Calculated properties

We ran HSE06 on Ag2HgSiSe2S2 (Pmn2_1, no. 31) and found that its calculated least direct gap is 1.10 eV.
When La2Dy3Pt4 (P2_1/c, no. 14) is calculated with r²SCAN, the shear modulus is 21 GPa and the Young's modulus is 57 GPa.